Simulation summary

Within r2SCAN+rVV10 shifted to the HSE06 gap, C18H8N2 (space group P2_1/c) is found to have a zero-frequency electronic refractive index of 2.43, a high-frequency dielectric constant of 5.91, an optical constant n at 589 nm of 3.04, a Δn (long-wavelength limit) of 1.700, an optical anisotropy Δn (589 nm) of 2.652 and a photon energy at which the direct absorption coefficient reaches 1 μm⁻¹ of 2.68 eV.
Ag1 Cr1 Hf1 S4 (space group P2) was studied in r2SCAN shifted to the HSE06 gap, where its zero-frequency electronic refractive index equals 2.85, its high-frequency dielectric constant equals 8.13, its optical constant n at 589 nm equals 3.35, its Δn (long-wavelength limit) equals 0.220, its optical anisotropy Δn (589 nm) equals 0.463 and its photon energy at which the direct absorption coefficient reaches 1 μm⁻¹ equals 2.19 eV.
Within r2SCAN shifted to the HSE06 gap, K1 O5 V1 Zr1 (space group C2/c) is found to have a zero-frequency electronic refractive index of 1.96, a high-frequency dielectric constant of 3.86, an optical constant n at 589 nm of 2.02, a Δn (long-wavelength limit) of 0.096, an optical anisotropy Δn (589 nm) of 0.104 and a V-number of 24.
C19H16BrP (space group P2_1) was studied in r2SCAN+rVV10 shifted to the HSE06 gap, where its zero-frequency electronic refractive index equals 1.92, its high-frequency dielectric constant equals 3.68, its optical constant n at 589 nm equals 2.00, its Δn (long-wavelength limit) equals 0.184, its optical anisotropy Δn (589 nm) equals 0.220 and its V-number equals 13.
F6 K1 Ru1 (space group R-3m) was studied in r2SCAN shifted to the HSE06 gap, where its zero-frequency electronic refractive index equals 1.64, its high-frequency dielectric constant equals 2.70, its optical constant n at 589 nm equals 1.68, its Δn (long-wavelength limit) equals 0.018, its optical anisotropy Δn (589 nm) equals 0.018 and its V-number equals 27.
Within r2SCAN shifted to the HSE06 gap, Au1 Na1 O14 S4 (space group P2_1/c) is found to have a zero-frequency electronic refractive index of 1.69, a high-frequency dielectric constant of 2.85, an optical constant n at 589 nm of 1.73, a Δn (long-wavelength limit) of 0.172, an optical anisotropy Δn (589 nm) of 0.216 and a V-number of 19.
Br6 Na2 Rb1 Sb1 (space group R3) was studied in r2SCAN shifted to the HSE06 gap + spin-orbit coupling, where its zero-frequency electronic refractive index equals 1.95, its high-frequency dielectric constant equals 3.78, its optical constant n at 589 nm equals 2.05, its Δn (long-wavelength limit) equals 0.005, its optical anisotropy Δn (589 nm) equals 0.011 and its V-number equals 12.
Within r2SCAN+rVV10 shifted to the HSE06 gap, C5H4CoNO3P (space group P2_1/c) is found to have a zero-frequency electronic refractive index of 1.74, a high-frequency dielectric constant of 3.03, an optical constant n at 589 nm of 1.77, a Δn (long-wavelength limit) of 0.228, an optical anisotropy Δn (589 nm) of 0.249 and a V-number of 32.